Computed values

Within LAK on r2SCAN geometries, an O atom (bonded to 2 In and 1 Ga; 2.70 Å from the defect) at interstitial H (charge +1; as a hydroxyl; nearest metals In at 2.6 Å, Ga at 2.7 Å, Zn at 2.7 Å, Zn at 2.8 Å and Ga at 3.0 Å) in InGaZnO4 in the amorphous phase (remark: such values missed their lab check; a learned potential made the glass) is found to have an oxygen-17 quadrupolar coupling C_Q of 4.53 MHz.
An O atom (bonded to 3 In and 1 Ga; 3.17 Å from the defect) at an O vacancy holding one H (charge -1; as H on metal; the missing O was bonded to 4 In; nearest metals Ga at 1.6 Å, In at 2.2 Å, In at 2.3 Å, In at 2.6 Å and In at 3.7 Å) in amorphous In-Ga-O with In:Ga = 3:1 was studied in HSE06 on r2SCAN geometries (remark: such values missed their lab check; a learned potential made the glass; it may ionize in a larger cell; metals trap two of the electrons, and in HSE06 such forms are almost never as stable as charge +1), where its oxygen-17 quadrupolar coupling C_Q equals -2.03 MHz.
Within HSE06 on r2SCAN geometries, an O atom (bonded to 1 In and 3 Zn at 1.94 to 2.08 Å) in amorphous In-Ga-Zn-O (In:Ga:Zn = 3:1:2) (melt-quench model no. 2, without defects) (remark: such values missed their lab check; a learned potential made the glass) is found to have an oxygen-17 quadrupolar coupling C_Q of 3.07 MHz.
Within HSE06 on r2SCAN geometries, an O atom (bonded to 1 In and 2 Ga at 1.81 to 2.28 Å) in amorphous In-Ga oxide (In:Ga = 1:2) (defect-free, quenched sample 1) (remark: such values missed their lab check; a learned potential made the glass) is found to have an oxygen-17 quadrupolar coupling C_Q of 6.27 MHz.
Within LAK on r2SCAN geometries, an O atom (bonded to 2 In and 1 Ga at 1.85 to 2.12 Å) in amorphous In-Ga-Zn-O (In:Ga:Zn = 2:2:1) (melt-quench model no. 6, without defects) (remark: such values missed their lab check; a learned potential made the glass) is found to have an oxygen-17 quadrupolar coupling C_Q of 3.96 MHz.
Within HSE06 on r2SCAN geometries, an O atom (bonded to 1 In and 2 Ga; 3.81 Å from the defect) at interstitial H (charge +1; as a hydroxyl; nearest metals Zn at 2.4 Å, Ga at 2.4 Å, In at 2.4 Å, Ga at 2.8 Å and In at 2.8 Å) in amorphous In-Ga-Zn-O (In:Ga:Zn = 1:2:1) (remark: such values missed their lab check; a learned potential made the glass) is found to have an oxygen-17 quadrupolar coupling C_Q of 5.60 MHz.
An O atom (bonded to 2 In and 2 Zn at 2.02 to 2.23 Å) in amorphous In-Ga-Zn-O (In:Ga:Zn = 1:1:2) (melt-quench model no. 4, without defects) was studied in r2SCAN with semicore states (remark: such values missed their lab check; a learned potential made the glass; the sign means little, as η is near 1), where its oxygen-17 quadrupolar coupling C_Q equals -1.84 MHz.
Within r2SCAN with semicore states, an O atom (bonded to 2 Ga and 1 Zn at 1.87 to 1.89 Å) in amorphous Ga-Zn-O with Ga:Zn = 1:1 (melt-quench model no. 2, without defects) (remark: such values missed their lab check; a learned potential made the glass) is found to have an oxygen-17 quadrupolar coupling C_Q of 4.95 MHz.